- alpha-Al$_2$O$_3$, point defect S$_{\mathrm{O}}$, charge +1, spin 1/2, about C2 symmetry, nucleus: Al with 6 O at 1.84 to 2.06 Å, 4.74 Å from the atom with the most spin, mean of 2 alike: PBEsol on HSE06 geometries (remark: this charge is never the stable one; the isotropic part lacks core polarization) ²⁷Al isotropic hyperfine coupling constant 4.00 MHz, axial part b of the aluminum-27 hyperfine interaction (A∥ = A$_{iso}$ + 2b) 1.19 MHz